DFT results

HSE run on α-Al2O3 in R-3c, vacancy of Al, charge -1, spin 1, about C1 symmetry, nucleus: Al with 6 O at 1.83 to 1.99 Å, 1.93 Å from the atom with the most spin (remark: the isotropic part lacks core polarization) finished: principal ²⁷Al hyperfine value (smallest in size) = -10.7 MHz, principal ²⁷Al hyperfine value (middle in size) = -12.5 MHz, principal ²⁷Al hyperfine value (largest in size) = -12.8 MHz